When B1-phase AlN with Nd occupying 4.17% of cation sites (stress-free, one quasi-random Al46Nd2N48 cell) is calculated with DFT (LDA) (remark: not checked against measurements), the lattice constant a is 4.080 Å.
When the homogeneous gas-phase protolytic reaction between SiHF$_{3}$ and H$_{2}$ producing SiH$_{2}$F$_{2}$ and HF is calculated with ωB97M-V//ωB97X-D3(BJ) (remark: this method missed its lab check on activation energies), the activation enthalpy at 298 K (from separated reactants, singlet path) is 253.7 kJ/mol.
When the band of the O-H stretch of OH bonded to Al (one mode per cell) on AlN(0001) with a full mixed monolayer on the first-layer Al atoms (75% OH, 25% H$_{2}$O) (1.0 nm² cell) is calculated with r²SCAN+rVV10 (remark: the slab has an unscreened polarization field; noisy force constants), the Cartesian force constant between the bond's two atoms (along the bond) is 49.5 eV/Å².
We ran RPBE//r²SCAN+rVV10 on the etch step CH3F(g) → CH3 (on 1 O) + F (on 1 Al) (CH3F breaking its C-F bond) on bare α-Al$_{2}$O$_{3}$(1$\bar{1}$02) slab (1.22 nm² cell) (remark: not checked against measurements) and found that its adsorption energy before reaction (negative if bound) is -0.17 eV and its reaction energy (from the separated reactants to the product) is -0.94 eV.
We ran r²SCAN on HSE06 geometries on substitutional Ta on the Si site (Ta$_{Si}$) in 4H-SiC (4H polytype, charge -1, spin 1, on the quasi-cubic site of Si, about C3v symmetry, nucleus: Si with 4 C at 1.86 to 1.91 Å, 3.31 Å from the atom with the most spin, mean of 3 alike) and found that its net spin on the atom (in its Voronoi cell) is 0.019 electrons.
When an O atom (neighbours Ga at 1.79 Å (which has 4 O), Zn at 1.93 Å (4 O), Zn at 1.97 Å (4 O)) in amorphous Ga-Zn-O with Ga:Zn = 1:2 (defect-free, quenched sample 3, 1 eV broadening, energy scale calibrated to ZnO's measured peak) is calculated with LAK with a full core hole on r²SCAN geometries (remark: such values missed their lab check; a learned potential made the glass), the onset of the O K-edge absorption (where the cross-section reaches 0.25 Mb) is 532.03 eV, the centroid of the O K-edge absorption (over 528 to 548 eV) is 538.35 eV and the peak energy of the O K-edge absorption (the only peak) is 536.7 eV.
When the recoil ejection of H2O from the surface of α-cristobalite SiO$_{2}$(101) with 4.9 F per square nanometre, onto which 1.2 HF per square nanometre were added (kick along the outward normal to the group H2O as a whole, which has no covalent bonds to the surface and whose O lies 0.46 Å below the highest atom, 1.63 nm² cell at 0 K, one trajectory after a recoil of 0.2623 eV) is calculated with r²SCAN molecular dynamics (remark: may be off, as the trajectory didn't conserve energy well), the force pulling the H2O back (at 31.3 fs) is 0.07 eV/Å, the force pulling the H2O back (at 62.8 fs) is 0.06 eV/Å, the force pulling the H2O back (at 97.3 fs) is 0.03 eV/Å, the force pulling the H2O back (at 133.3 fs) is 0.01 eV/Å and the force pulling the H2O back (at 169.3 fs) is 0.03 eV/Å.
We ran r²SCAN + T-matrix and Boltzmann transport on Mg in an interstitial position (Mg$_{i}$) in m-HfO$_{2}$ (charge +2, no free-carrier scattering, 1e20 defects/cm³, averaged over directions) (remark: this method missed its lab check on dopants that give free carriers; the defect's scattering is probably a little low; the host's anharmonic force constants fit less well than usual) and found that its lattice thermal conductivity at 200 K is 15.7 W/(m K), its lattice thermal conductivity at 400 K is 8.22 W/(m K) and its lattice thermal conductivity at 600 K is 5.77 W/(m K).